Calculated properties

compound	symmetry	case	method	result
BaAuBi	P63/mmc	-	hybrid DFT (HSE06)	computed band gap 0.00 eV
Zr2NbCu	P4/nmm	-	r2SCAN+rVV10	net magnetic moment 0.00 μB per atom
FeBr<sub>2</sub>Cl	#15	-	r2SCAN+U+rVV10	largest atomic moment 3.94 μB; magnetisation 0.00 T; lead of parallel spins over the best other order -129 meV per magnetic atom
CaLaMnO<sub>4</sub>	#107	-	r2SCAN+U	density 5.47 g/cm³; energy above competing phases 60 meV/atom; states at Fermi level 0.16 per eV per atom
CsKSe	P4/nmm	-	hybrid DFT (HSE06)	formation energy -1.18 eV per atom
Ir2P3H9	R32	-	DFT (r2SCAN)	formation energy -0.15 eV per atom
Sr<sub>4</sub>Hg<sub>3</sub>O<sub>7</sub>	#166	-	DFT (r2SCAN)	net magnetic moment 0.00 μB per atom
ZrRhGe	Pnma	-	DFT (r2SCAN)	centre of the filled Rh d states -2.95 eV
GdPtSb	#186	-	DFT (r2SCAN)	largest atomic moment 7.04 μB; magnetisation 1.19 T; size of the spin polarisation at Fermi level 58 %; lead of parallel spins over the best other order 0.0 meV per magnetic atom
Heusler Au2ZrIn	Fm-3m	-	DFT-PBE	bulk modulus 125 GPa
K<sub>4</sub>PbO<sub>3</sub>	#9	no spin	DFT (r2SCAN)	density 3.72 g/cm³; cohesive energy 3.17 eV/atom
CrICl<sub>2</sub>	#12	-	r2SCAN+U+rVV10	largest atomic moment 2.83 μB; magnetisation 0.00 T; lead of parallel spins over the best other order -1 meV per magnetic atom